Computed values

a shorted capacitor of tetragonal (P4mm) BaTiO3 (001) between Pt(001) electrodes (17 cation planes thick, ending in TiO2, fcc Pt strained to fit the film, abrupt single-domain model, with Sn in place of all the outermost cations at its top interface, polarized toward the top interface, planes counted from the interface that the polarization points away from) was studied in r2SCAN+rVV10 (remark: not checked against measurements), where its mean cation Bader charge in cation plane 13 equals 2.28 e, its mean cation Bader charge in cation plane 14 equals 1.57 e, its mean cation Bader charge in cation plane 15 equals 2.27 e, its mean cation Bader charge in cation plane 16 equals 1.58 e and its mean cation Bader charge in cation plane 17 equals 2.26 e.
a shorted capacitor of tetragonal (P4mm) KNbO3 (001) between Rh(001) electrodes (16 cation planes thick, ending in NbO2 below and KO above, fcc Rh strained to fit the film, abrupt single-domain model, polarized toward the top interface, planes counted from the interface that the polarization points away from) was studied in r2SCAN+rVV10 (remark: not checked against measurements), where its mean cation Bader charge in cation plane 13 equals 2.85 e, its mean cation Bader charge in cation plane 14 equals 0.83 e, its mean cation Bader charge in cation plane 15 equals 2.80 e and its mean cation Bader charge in cation plane 16 equals 0.78 e.